First-principles data

Formula & Symmetry & Case & Method & Remark & Result \\
\hline
SiGe (space group F-43m) doped with 7.3×10²⁰ cm⁻³ N occupying 3.12% of the Si sublattice & - & long-range-ordered alloy, regularly spaced neutral dopants, constrained to the pristine r2SCAN cell, no SO coupling & LAK on r²SCAN geometries & not checked against measurements & valence-band shift ΔE$_{v}$ relative to the undoped crystal, aligned at the host cores -0.051 eV; valence-band-edge spectral weight after doping 94 %; atom-projected weight of N at the valence band edge E$_{V}$ 1.8 %; doping-induced conduction band edge shift (aligned at the host cores) 0.023 eV; Bloch character retained by the conduction band edge 62 %; N-projected weight of the conduction-band edge 3.1 % \\
gaseous NiO2 & - & name: nickel dioxide & ωB97X-D3(BJ) & a ground state's spin is unsure & stockholder (Hirshfeld) charge on Ni 0.52 e; net charge on each O atom from Hirshfeld population analysis -0.26 e; Hirshfeld spin population on the Ni atom 1.80; integrated spin density on each O atom (Hirshfeld partitioning) 1.1 \\
single gas-phase pair of neutral Lu and Ir atoms & - & lowest-energy electronic solution found, interaction potential in units of the bare nucleus–nucleus Coulomb energy & scalar-relativistic r²SCAN & not checked against measurements; lacks spin-orbit coupling, which matters here & screening function at an interatomic distance of 1.8 Å -3.96e-05; screening function at an interatomic distance of 2 Å -0.000118 \\
Si(100)-(2×1) surface with every surface dimer terminated by one H per atom & - & etch step (*Si)2(*SiH)SiF + HCl(g) → (*Si)(*SiH)SiClF + *SiH (HCl breaking the Si-Si back bond), 1.18 nm² surface cell & r²SCAN+rVV10 & - & length of the newly formed Si-Cl bond in the product 2.07 Å; length of the newly formed Si-H bond in the product 1.49 Å \\
P at the coincidence interface of Rh(111) with N-terminated wurtzite AlN(000-1) & - & one solute atom per 0.75 nm², matched at 4:3 surface cells, rotated by 30°, AlN strained by -0.1% and -0.1% & RPBE & not checked against measurements; an idealized interface, with no sites tried inside the AlN & E$_{seg}$ at the most favorable segregation site, relative to a substitutional site in bulk Rh (negative if bound) -1.64 eV \\
wurtzite GaN with B on 4.17% of the cation sites & - & (0001) film at +3% biaxial strain, one quasi-random Ga46B2N48 cell, uniform polarization reversal through the layered hexagonal structure & DFT (PBEsol) & the same calculation in r2SCAN+rVV10 missed its lab check; real films switch at far lower fields & homogeneous-switching coercive field from the path's steepest slope, forward 34.5 MV/cm; intrinsic switching field from the maximum slope of the energy path, backward 34.7 MV/cm \\
gaseous CoCp & - & name: (cyclopentadienyl)cobalt & ωB97M-V//ωB97X-D3(BJ) & - & vertical ionization energy 6.71 eV; IP_ad 6.74 eV \\
single gas-phase pair of neutral Hf and Au atoms & - & state: lowest found, energy reference: free atoms & scalar-relativistic MP2 & not checked against measurements; lacks spin-orbit coupling, which matters here & E$_{int}$ at R = 1.1 Å 181.9 eV; E$_{int}$ at R = 1.2 Å 113.2 eV; E$_{int}$ at R = 1.3 Å 70.83 eV; E$_{int}$ at R = 1.4 Å 44.19 eV; E$_{int}$ at R = 1.6 Å 16.40 eV; E$_{int}$ at R = 1.8 Å 4.469 eV \\
gas-phase reaction MgCl(NiPr2) → MgCl + NiPr2 & - & - & CCSD(T)//PBE0-D3(BJ) & not checked against measurements & reaction enthalpy for bond cleavage at 298 K 306.1 kJ/mol \\
thermal ALD of WSi$_{2}$ on Si-terminated tetragonal WSi$_{2}$(112) using W(CH$_{3}$)$_{6}$, SiHCl$_{3}$ and H$_{2}$ in sequence & - & doses: 10 Pa for 2 s then 100 Pa for 10 s then 100 Pa for 10 s, with 5 s purges & a mean-field microkinetic model on r²SCAN+rVV10//rev-vdW-DF2 (worse than guessing on published processes) & this model missed its lab check; growth from the precursor alone may be false; the model has no sink for the precursor's carbon, so any that stays limits growth; saturation is unsure, as dense layers rebuild the surface; no growth of WSi2, with solid C favoured; that may be false, as this functional puts deposition too far uphill & net Si GPC at 100 °C 0.00 atoms/nm²; net W GPC at 100 °C 0.00 atoms/nm² \\
Ir(Me-amd)(CO)$_{2}$/H$_{2}$ process for thermal Ir ALD on Ir(111) & - & doses: 10 Pa for 2 s then 100 Pa for 10 s, with 5 s purges, Me-amd: N,N'-dimethylacetamidinate & a mean-field microkinetic model on r²SCAN+rVV10//rev-vdW-DF2 (worse than guessing on published processes) & this model missed its lab check; the model has no sink for the precursor's carbon, so any that stays limits growth; no sign that the precursor is stable; the window has gaps & upper edge of the ALD window within the scanned range of 50 to 400 °C 325 °C \\
Cl$_{2}$ adsorbed on Ru(0001)-(2×2)-O with 0.25 ML O in hcp hollows & - & molecular adsorbate, areal density 0.99 nm⁻² & r²SCAN+rVV10 & a lower site may have been missed; at best metastable, as a reacted form is lower in r2SCAN+rVV10 & shortest nonbonded Cl···O distance between adsorbate Cl and surface O 2.57 Å; largest-magnitude change in Cl-Cl bond length on adsorption (signed) 0.020 Å \\
C at an interstitial site near the interface between (11-20)-oriented 4H-SiC and its SiO$_{2}$ overlayer & - & 0.8 Å into the amorphous SiO2 from interface 1, bonded to 1 C + 1 O at charge +2, bonded to 1 C + 1 O + 1 Si at charge 0 & DFT (r2SCAN) & one site in one model; shallow levels aren't counted & q(E$_{F}$ = E$_{VBM}$), 4H-SiC 2 e; defect charge state with the Fermi level at the conduction band edge of 4H-SiC 0.00 e \\
amorphous InGaZnO4 of low density (5.24 g/cm³) & - & Ga atom (bonded to 5 O; 3.93 Å from the defect) at an O vacancy holding one H (charge +1; as H on metal; the missing O was bonded to 1 In, 1 Ga and 1 Zn; nearest metals In at 2.1 Å, Zn at 2.4 Å, Ga at 3.3 Å, In at 3.5 Å and Zn at 3.7 Å) & DFT (r2SCAN) & not checked against measurements; a learned potential made the glass; includes a lasting rearrangement of the glass; without the cell's charged background, about 0.2 eV higher per unit of positive charge; with the core hole its sign may differ & initial-state gallium 1s core-electron binding energy minus its mean value in the film without defects -0.02 eV; Ga 1s BE shift (initial state only, same atom, defective minus pristine) 0.01 eV \\
amorphous InGaZnO_x (In/Ga/Zn molar ratio 1/3/2) & - & O atom (bonded to 1 In and 2 Ga; 2.91 Å from the defect) at an O vacancy holding two H (charge +2; as one H on metal and a hydroxyl; the missing O was bonded to 2 Ga and 1 Zn; nearest metals Ga at 1.9 Å, Ga at 2.0 Å, Zn at 2.9 Å, Ga at 3.3 Å and Ga at 3.3 Å) & LAK on r²SCAN geometries & such values missed their lab check; a learned potential made the glass & ¹⁷O NMR quadrupolar coupling parameter C_Q 5.39 MHz \\
α-cristobalite SiO$_{2}$(101) with 4.9 Q3 silanols per nm² & - & etch step (*O)3SiF + HF(g) → (*O)2SiF2 + *OH (HF breaking the Si-O back bond, with a neighbouring group of the surface as the proton's relay), 1.63 nm² surface cell & transition-state theory on rev-vdW-DF2//r²SCAN+rVV10 & r2SCAN+rVV10 missed its lab check on barriers & log10 of the reaction rate per free site (s⁻¹) from the gas at 1 Torr and 25 °C -19.6; log10 of the reaction rate per free site (s⁻¹) from the gas at 1 Torr and 250 °C -10.6; log10 of the reaction rate per free site (s⁻¹) from the gas at 1 Torr and 600 °C -5.8; log10 of the unimolecular rate constant in s⁻¹ at 25 °C, adsorbed state to transition state -19.0; log10 of the unimolecular rate constant in s⁻¹ at 250 °C, adsorbed state to transition state -5.9; log10 of the unimolecular rate constant in s⁻¹ at 600 °C, adsorbed state to transition state 1.1 \\
single gas-phase pair of neutral Tc and Hf atoms & - & energies in the center-of-mass system, classical scattering by the repulsive branch of the lowest state identified & scalar-relativistic ωB97M-V & not checked against measurements & momentum-transport cross section for collisions at 100 eV 4.59 Å²; momentum-transport cross section for collisions at 300 eV 3.14 Å²; momentum-transport cross section for collisions at 1000 eV 1.88 Å²; momentum-transport cross section for collisions at 3000 eV 1.06 Å² \\
the aqueous cleavage of the Si-N bond of Si(NH2)2F-NHSiH3 (a cluster model of silicon nitride) by water & - & 6 further explicit waters, in pure water, associative path & PBE0-D3(BJ)/SMD//B3LYP-D4 & this method missed its lab check; the change with temperature is unreliable; ωB97M-V's Si-N barriers are far below those from measured etch rates & log10 k (Eyring, per bond, k in s⁻¹, 80 °C, pure water) 4.3; log10 k (Eyring, per bond, k in s⁻¹, 160 °C, pure water) 3.8 \\
free-standing 2H-phase WSe$_{2}$ monolayer with one Se atom replaced by CH$_{2}$ & - & - & rev-vdW-DF2 & not checked against measurements & formation energy when neutral (from graphite, H2 gas and solid Se) 1.71 eV \\
non-crystalline In-Ga oxide of metal composition In:Ga = 1:5 & - & O atom (bonded to 2 In and 2 Ga; 3.11 Å from the defect) at an O vacancy holding two H (charge 0; as two H on metals; the missing O was bonded to 1 In and 3 Ga; nearest metals Ga at 2.1 Å, Ga at 2.1 Å, In at 2.3 Å, Ga at 2.8 Å and In at 3.5 Å) & LAK on r²SCAN geometries & such values missed their lab check; a learned potential made the glass & ¹⁷O NMR quadrupolar coupling parameter C_Q 3.91 MHz \\
amorphous InGaZnO_x (In/Ga/Zn molar ratio 1/1/4) & - & O atom (bonded to 3 In and 1 Zn at 2.05 to 2.16 Å), non-defective cell, melt-quench realization 4 & HSE06 on r²SCAN geometries & such values missed their lab check; a learned potential made the glass & ¹⁷O NMR quadrupolar coupling parameter C_Q 2.52 MHz \\
amorphous InGaZnO_x (In/Ga/Zn molar ratio 2/1/3) & - & O atom (bonded to 2 In and 2 Zn at 1.98 to 2.16 Å), non-defective cell, melt-quench realization 1 & LAK on r²SCAN geometries & such values missed their lab check; a learned potential made the glass & ¹⁷O NMR quadrupolar coupling parameter C_Q 1.77 MHz \\
SH⁺ + Ta(SH)$_{2}$ + 2e⁻ fragmentation channel of gas-phase Ta(SH)$_{3}$ under electron impact & - & - & ωB97M-V//ωB97X-D3(BJ) & not checked against measurements; a ground state's spin is unsure; the neutral has a lower form & 0 K thermochemical threshold energy 14.16 eV \\
Nb(NtBu)(NEt2)3 adsorbed on hydroxylated α-Al2O3(0001), with 15.3 bridging OH per nm² & - & molecular adsorbate, areal density 0.73 nm⁻² & HSE06-D3//r²SCAN+rVV10 & not checked against measurements & E$_{slab}$+ads − E$_{slab}$ − E$_{ads}$,free -1.37 eV \\
non-crystalline In-Ga oxide of metal composition In:Ga = 3:1 & - & Ga atom (with a share of the trapped electrons; neighbours O at 1.84, 1.87 and 1.89 Å; nearest metal In at 2.83 Å; 1.77 Å from the defect) at an O vacancy (charge 0; the missing O was bonded to 2 In and 2 Ga; nearest metals Ga at 1.8 Å, In at 1.9 Å, Ga at 2.2 Å, In at 2.7 Å and Ga at 3.3 Å) & DFT (r2SCAN) & such values missed their lab check; a learned potential made the glass; it may ionize in a larger cell & ⁷¹Ga quadrupolar coupling constant C_Q -10.5 MHz; quadrupole asymmetry parameter η 0.77 \\
Ge(100)-(2×1) with one SH and one H on each dimer, all SH on the same side of the dimer row & - & etch step (*Ge)2(*GeH)Ge(SH) + HF(g) + HF(g) → (*Ge)2(*GeH)GeF + HF(g) + H2S(g) (HF replacing SH, with a second HF as the proton's relay), at a site where one Ge atom starts bonded to S at 2.26, Ge at 2.45, Ge at 2.46, Ge at 2.50 Å, 1.28 nm² cell & r²SCAN+rVV10 & - & lower bound on ν‡, the imaginary frequency at the saddle point 29 cm⁻¹ \\
unmodified HfO$_{2}$(001) in the monoclinic phase & - & ordered monolayer of the phosphonic acid C10H6F17O3P (R-PO(OH)2 → RPO3H* + H*, R = 1H,1H,2H,2H-perfluorodecyl, H* on a surface anion), 2.53 molecules per square nanometre, with 2 in the computational cell & rev-vdW-DF2 & this kind of calculation missed its lab check; such tilts were far too large; protons moved, so the layer isn't quite the equation's product; includes a rearrangement of the surface & mean polar angle of the tail axes w.r.t. the surface normal 50.5 deg \\
HMe-amd adsorbed on Ru/Si-terminated CsCl-type RuSi(110) & - & HMe-amd: N,N'-dimethylacetamidine & rev-vdW-DF2 & - & adsorption-induced change in zero-point energy 0.04 eV; net QTAIM charge on the adsorbate 0.07 e; work function change upon adsorption at one adsorbate per 0.97 nm² -1.63 eV; upper end of the adsorbate's harmonic vibrational spectrum 3111 cm⁻¹ \\
Si$_{2}$H$_{6}$* → 2 SiH$_{3}$* on F-precovered Mo(110) (7.1 F/nm²) & - & surface cell area 1.12 nm² & r²SCAN+rVV10//rev-vdW-DF2 & the same calculation in rev-vdW-DF2 missed its lab check on clean surfaces' barriers; the layer rearranges into a higher form than its reference, and a lower one may exist; further bonds break past the saddle & transition-state energy relative to the gas-phase reactant -2.71 eV \\
copper dialuminide & No. 140 & vacancy-assisted Cr migration, on the Al sublattice, in a pair with one Al vacancy & PBEsol on r²SCAN geometries & not checked against measurements; an upper bound; activation energies built on it missed their lab check & in-plane migration barrier, (110) plane 0.98 eV; upper limit on the migration energy for diffusion in all three dimensions 1.75 eV; highest saddle-point energy for solute jumps, relative to the most stable solute–vacancy pair 0.93 eV \\
gas-phase reaction WF6 + Si(NH2)4 → W(NH2)F5 + SiF(NH2)3 & - & second reactant: a molecular model of an amino group; surface modeled: silicon nitride & transition-state theory with Eckart tunneling on r²SCAN-D4//ωB97X-D3(BJ) & not checked against measurements; part of the path wasn't followed, so the barrier may be higher & log10 k$_{HPL}$ at 100 °C (k in cm³/molecule/s) -20.0; log10 k$_{HPL}$ at 200 °C (k in cm³/molecule/s) -19.0; log10 k$_{HPL}$ at 300 °C (k in cm³/molecule/s) -18.4; log10 k$_{HPL}$ at 400 °C (k in cm³/molecule/s) -17.9 \\
Si interstitial in a-Ru$_{70}$Ta$_{30}$ & - & relaxed from the largest voids, site-averaged & DFT (r2SCAN) & this method missed its lab check; a learned potential made the glass; other atoms move most in some hops; single hops understate the barrier to diffusion & migration barrier of the lowest-energy single hop, relative to its starting site 1.12 eV \\